HSE06 predicts that the neutral V_Hf defect in WTiHfGe6 [No. 3] (36-atom cell) has a DOS near EF (about ±0.4 eV) of 0.284 states/eV per atom. OFR2 gives a neutral Mo vacancy in Be12Mo [I4/mmm] (52-atom cell) a DOS near EF (about ±0.4 eV) of 0.177 states/eV per atom.